{"formula": "rhombohedral ordered In0.25Ga0.75N", "sg": "R3m, no. 160", "xc": "GFN1-xTB (tight binding)", "cell volume per atom [Å^3/atom]": 13.9}
{"formula": "indium phosphide InP", "case": "-1% biaxial strain parallel to (110)", "xc": "LDA", "E_strained − E_unstrained [meV/atom]": 2.111, "average in-plane stress (tensile positive) [GPa]": -1.369}
{"formula": "monoclinic strontium nitride Sr3N2", "sg": "C2/m, no. 12", "xc": "PBE0", "calculated E_g [eV]": 2.25}
{"formula": "ZrTiPt2Si2", "sg": "P-4m2", "xc": "PET-OMAD-S (machine-learned potential)", "remark": "without LO-TO splitting", "maximum zone-center phonon frequency (no LO-TO splitting) [cm^-1]": 355}
{"formula": "TiNb2RuN2", "sg": "Imm2", "xc": "MS-PBEl", "D(E) averaged from about 0.2 eV below to about 0.2 eV above E_F [states/eV per atom]": 0.462}
{"formula": "monoclinic La-Pd-Ga compound LaPdGa", "sg": "C2/m, no. 12", "xc": "r²SCAN", "density [g/cm³]": 7.897, "average nearest-neighbor distance [Å]": 2.710, "cell length a [Å]": 10.13, "cell length b [Å]": 4.559, "unit-cell parameter c [Å]": 7.424, "β angle of the conventional unit cell [deg]": 129.4}
{"formula": "tetragonal yttrium osmium germanide YOsGe3", "sg": "I4mm, no. 107", "xc": "HSE06", "calculated E_g [eV]": 0.00}
{"formula": "B2AsP", "sg": "Cm", "xc": "HISS", "calculated E_g [eV]": 2.02}
{"formula": "monoclinic O2Pt3S2Te2", "sg": "Cm, no. 8", "xc": "optPBE-vdW", "E_f [eV per atom]": -0.36}
{"formula": "monoclinic ordered Ga0.25Al0.75N", "sg": "Cm, no. 8", "case": "-1.5% biaxial strain parallel to (001)", "xc": "r²SCAN", "cell volume per atom [Å^3/atom]": 10.4}
{"formula": "HfZrC", "sg": "P3m1", "xc": "r²SCAN", "D(E) averaged from about 0.2 eV below to about 0.2 eV above E_F [states/eV per atom]": 0.608, "average electron speed at the Fermi level [10⁵ m/s]": 3.407, "direction-averaged ω_p [eV]": 3.636, "bare in-plane plasma frequency ω_p,ab [eV]": 4.092, "Drude plasma energy ħω_p along the c axis [eV]": 2.487, "(ρλ)_avg over directions [10⁻¹⁶ Ω m²]": 16.18}
{"formula": "trigonal As2Ga2InP", "sg": "P3m1, no. 156", "xc": "PBEsol", "cell volume per atom [Å^3/atom]": 23.6}